Computed values

r²SCAN gives monoclinic RhCoY3 (P2_1/m) a density of 6.13 g/cm³, an energy above competing phases of 40 meV/atom, a cohesive energy of 4.91 eV/atom and a states at Fermi level of 0.68 per eV per atom. r²SCAN gives tetragonal NiCaGe (P4/nmm) a volume of 19.1 Å³/atom. r²SCAN predicts that PtCu6 (R-3m) has a density of 11.29 g/cm³, an energy above competing phases of 52 meV/atom, a cohesive energy of 4.20 eV/atom and a states at Fermi level of 0.29 per eV per atom. r2SCAN+rVV10 predicts that the (111) surface of L12 NbZn3 (Pm-3m) has a work function of 4.13 eV. HSE06 predicts that Sc2Si2O7 (P-1) has a calculated least direct gap of 6.61 eV. PBE0 gives NaGdGeO4 (Pnma) a calculated band gap of 6.15 eV. RPBE gives Sc5GaS4 (I4/m) an adsorption energy of N by RPBE of -0.09 eV. r²SCAN gives a neutral nitrogen vacancy (V(N)) in orthorhombic Ca7Ge3N2 (Cmmm) a change of the net moment by a vacancy of 0.00 μB. HSE06 predicts that rhombohedral YTlO3 (R3c) has a calculated band gap of 2.39 eV. r²SCAN predicts that tetragonal Hf5N4 (I4/m) (no spin) has an energy of formation of -1.74 eV/atom. r²SCAN predicts that orthorhombic VTaB3 (Cmcm) has an energy of formation of -0.81 eV/atom. r²SCAN predicts that the (10-12) face of trigonal Zr2HfC3 (P-3m1) has a work function of 4.08 eV. r2SCAN+rVV10 predicts that monoclinic La2BaF8 (C2/m) has a net moment of 0.00 μB/atom. r2SCAN+U (on a learned potential's structures, which DFT didn't relax again where its forces were small, with any size correction from that potential's own relaxations) gives monoclinic CrKF3 (ion: F, by: vacancy, directions: 1) a migration barrier for F by vacancies along the easiest path of 0.531 eV. r²SCAN predicts that Sr2LaSbO6 (P21/c) has a bulk modulus of 130 GPa. r²SCAN gives monoclinic CrNi4Li3O8 (C2/m) a volume of 8.6 Å³/atom.